Simulation summary

PBE-D3(BJ) predicts that SiO₂ of zeolite framework type ATO at a temperature of 298 K and a pressure of 8 bar has an energy ΔE above the quartz-type phase of 8.5 kJ/mol per T.